Simulation summary

the monoclinic Cu$_{2}$In$_{2}$Te$_{3}$S (20-1) surface in C2 (Cu-terminated, with S beneath, from the bulk band edges) was studied in HSE06 hybrid DFT, where its EA equals 4.45 eV.

Within HSE06 hybrid DFT, the cubic ordered GaSb$_{0.125}$As$_{0.875}$ (100) surface in F-43m (terminated by half a layer of Ga, with 4 As beneath, from the bulk band edges) is found to have an EA of 3.59 eV.

The (110) surface of Cu2MgSiS4 in Pmn21 (ending in MgS over CuS, from the bulk band edges) was studied in HSE06 hybrid DFT, where its EA equals 2.68 eV.

Within r2SCAN meta-GGA, the tetragonal LaZn$_{2}$PN$_{4}$ (100) surface in I-42m (terminated by 2 N, with LaZn$_{2}$P beneath, from the bulk band edges) is found to have an EA of 3.57 eV.

the tetragonal SrCu$_{2}$(BO$_{3}$)$_{2}$ (101) surface in I-42m (O-terminated, with Cu beneath, from the bulk band edges) was studied in r2SCAN meta-GGA, where its EA equals 3.70 eV.

The (111) surface of K6Co2O5 in P42/mnm (ending in K over K and 2 K, from the bulk band edges) was studied in HSE06 hybrid DFT, where its EA equals -0.32 eV.

the monoclinic ordered Cd$_{0.5}$Zn$_{0.5}$Se (11-3) surface in Cm (CdZnSe$_{2}$-terminated, with CdZnSe$_{2}$ beneath, from the bulk band edges) was studied in HSE06 hybrid DFT, where its EA equals 4.39 eV.

the tetragonal magnesium cadmium zinc sulfide MgCdZn$_{2}$S$_{4}$ (110) surface in I-42m (MgCdS$_{2}$-terminated, with Zn$_{2}$S$_{2}$ beneath, from the bulk band edges) was studied in HSE06 hybrid DFT, where its EA equals 3.41 eV.

Within HSE06 hybrid DFT, the (001) surface of ReOF4 in C2/c (ending in F (out of ReF2) over O, F, Re, 2 F, F, F, ReF (out of ReF2), F, O, O, F, ReF2, O, F, F, Re, F, 2 F, 2 F, F, Re, F, F, O, ReF2 and F, from the bulk band edges) is found to have an EA of 4.98 eV.

The (10-10) surface of BaSr2O3 in P-3m1 (ending in O (out of SrO) over Sr (out of SrO) and BaO, from the bulk band edges) was studied in r2SCAN meta-GGA, where its EA equals 1.61 eV.

Within r2SCAN meta-GGA, the monoclinic Na$_{3}$In$_{2}$(PO$_{4}$)$_{3}$ (100) surface in C2/c (O-terminated, with 2 O beneath, from the bulk band edges) is found to have an EA of 3.82 eV.

The (33-1) surface of CdZn2S3 in Cc (ending in CdZn2S3 over CdZn2S3, from the bulk band edges) was studied in r2SCAN meta-GGA, where its EA equals 4.13 eV.

the monoclinic Cu$_{2}$ZnSiTeS$_{3}$ (110) surface in Cm (terminated by half a layer of Zn, with S beneath, from the bulk band edges) was studied in HSE06 hybrid DFT, where its EA equals 4.10 eV.

The (001) face of LSO (Lu$_{2}$SiO$_{5}$) (Lu-terminated, with O and O beneath, from the bulk band edges) was studied in r2SCAN meta-GGA, where its EA equals 0.94 eV.

The (1-10) surface of C8H18Cu3N12O6S2 in P-1 (ending in H (out of HN) over half a plane of H, N (out of HN) and H, from the bulk band edges) was studied in r2SCAN+rVV10, where its EA equals 4.33 eV.

Within HSE06 hybrid DFT, the alpha-HgS (10-10) surface (terminated by half a layer of S, with Hg beneath, from the bulk band edges) is found to have an EA of 4.23 eV.

the cubic Sr$_{2}$NF (210) surface in Fd-3m (terminated by N (out of Sr$_{2}$N$_{2}$F$_{2}$), with Sr, Sr$_{2}$NF$_{2}$ (out of Sr$_{2}$N$_{2}$F$_{2}$) and Sr beneath, from the bulk band edges) was studied in r2SCAN meta-GGA, where its EA equals 1.27 eV.

The (0001) surface of ilmenite-type TiSnO3 in R-3 (ending in Sn over 3 O, from the bulk band edges) was studied in r2SCAN+rVV10, where its EA equals 3.41 eV.

Within HSE06 hybrid DFT, the (001) surface of BS2 in P21/c (ending in BS2 over BS2, from the bulk band edges) is found to have an EA of 3.23 eV.

the orthorhombic AgAlSeS (011) surface in I2$_{1}$2$_{1}$2$_{1}$ (Ag-terminated, with Se beneath, from the bulk band edges) was studied in HSE06 hybrid DFT, where its EA equals 3.65 eV.

Within r2SCAN+rVV10, the (110) surface of K3GdAs2S8 in C2/c (ending in K over As, from the bulk band edges) is found to have an EA of 3.77 eV.

the monoclinic CsSbS$_{2}$ (100) surface in P2$_{1}$/c (Cs-terminated, with S beneath, from the bulk band edges) was studied in r2SCAN+rVV10, where its EA equals 2.10 eV.

the monoclinic Ba$_{2}$GeSe$_{4}$ (010) surface in P2$_{1}$/m (Se-terminated, with Ba$_{2}$GeSe$_{2}$ beneath, from the bulk band edges) was studied in r2SCAN+rVV10, where its EA equals 3.77 eV.

Within HSE06 hybrid DFT, the triclinic Cu$_{2}$InAlSeS$_{3}$ (010) surface in P1 (Se-terminated, with In beneath, from the bulk band edges) is found to have an EA of 3.98 eV.